At the r2SCAN level, veszelyite (Cu2Zn(PO4)(OH)3·2H2O) shows a me* of 12.00 m0.